{"formula": "Ba3InO", "sg": "Pm-3m", "xc": "r2SCAN", "formation energy [eV/atom]": -1.40}
{"formula": "RbLi2AcBi2", "sg": "P-3m1", "case": "(11-20) face, 9.8 Å film", "xc": "HSE06", "ionization potential (IP) [eV]": 3.57}